DFT results

SOGGA11 predicts that AlVO₄ (space group C2/m, #12) (remark: doubtful) has a mean electron mass of 4.70 m_e.

r2SCAN gives ordered Mg₀.₂₅Hg₀.₅Zn₀.₂₅Se (space group R3m, #160) a mean electron mass of 0.06 m_e.

LDA predicts that ordered AuAlS₀.₅Se₁.₅ (space group C2, #5) has a mean electron mass of 0.31 m_e.

r2SCAN predicts that ordered Cd₀.₂Zn₀.₈O (space group R3m, #160) has a mean electron mass of 0.14 m_e.

LDA predicts that GaBP₂ (space group R3m, #160) (remark: doubtful: the gap is so narrow that the bands may be inverted) has a mean electron mass of 0.31 m_e.

HSE06 predicts that KSeAsS (space group Cc) has a mean electron mass of 0.80 m_e.

v2-sregTM predicts that Cd4SbAsBr2 (space group I-4) has a mean electron mass of 0.10 m_e.

TASK predicts that ordered LiMg₀.₅Cd₀.₅Sb (space group P-4m2, #115) (remark: doubtful) has a mean electron mass of 0.25 m_e.

r2SCAN+D3(BJ)-ATM gives Na₂Li₂ZrO₄ (space group C2/m, #12) a mean electron mass of 0.65 m_e.

mBJ predicts that LaY3O8 (space group Cm) has a mean electron mass of 1.34 m_e.

WC predicts that Cs₂PdH₆ (space group Fm-3m, #225) has a mean electron mass of 1.06 m_e.

LDA predicts that NaLuSb₂O₆ (space group R3, #146) has a mean electron mass of 0.48 m_e.

PBEsol predicts that NaTl₂InBr₄ (space group P2/m, #10) (remark: doubtful) has a mean electron mass of 0.28 m_e.

TPSS gives ordered Ga₀.₂Al₀.₈As (space group I-4m2, #119) (remark: doubtful) a mean electron mass of 0.32 m_e.

LDA (VWN) predicts that CaGa₂O₄ (space group Fd-3m, #227) has a mean electron mass of 0.30 m_e.

PBEsol predicts that CdIn₂SiO₆ (space group R-3, #148) has a mean electron mass of 0.20 m_e.

PBEsol predicts that Cu2ZnTiS4 (space group I-42m) has a mean electron mass of 1.07 m_e.

r2SCAN gives CsHSe (space group Ama2, #40) a mean electron mass of 0.37 m_e.

PBEsol predicts that Ba₃SiS₅ (space group I4/mcm, #140) has a mean electron mass of 1.29 m_e.

r2SCAN+D3(BJ)-ATM predicts that ScNbO₄ (space group C2/m, #12) has a mean electron mass of 1.03 m_e.

HSE06 gives HfZr₂SnO₈ (space group P-42m, #111) a mean electron mass of 1.04 m_e.

r2SCAN gives KSrP (space group F-43m, #216) a mean electron mass of 0.25 m_e.

HSE06 gives MgLi₂SnSe₄ (space group I-4, #82) a mean electron mass of 0.32 m_e.

PBEsol predicts that KTlGeCl₆ (space group F-43m, #216) has a mean electron mass of 0.43 m_e.

r2SCAN gives ordered Mg₀.₂₅Cd₀.₂₅Zn₀.₅Te₀.₅S₀.₅ (space group P2, #3) a mean electron mass of 0.17 m_e.

LDA gives ordered Mg₀.₂₅Cd₀.₅Zn₀.₂₅Se (space group P-42m, #111) a mean electron mass of 0.10 m_e.

PBEsol gives ordered Mg₀.₇₅Cd₀.₂₅O (space group P4/nmm, #129) a mean electron mass of 0.30 m_e.

HSE06 gives Pb4S2SeTe (space group C2/m) (remark: doubtful) a mean electron mass of 0.16 m_e.

rev-vdW-DF2 predicts that InAl2GaTeSe3 (space group Cm) has a mean electron mass of 0.16 m_e.

r2SCAN gives LuAlCO (space group P63mc) a mean electron mass of 0.44 m_e.

PBEsol predicts that Pb₃ZrTi₂O₉ (space group P4mm, #99) (remark: doubtful: it relaxed to a cell whose proportions differ from the given one's by over 8%) has a mean electron mass of 0.82 m_e.

GLLB-SC predicts that ScBiSe₃ (space group P2₁/m, #11) has a mean electron mass of 0.72 m_e.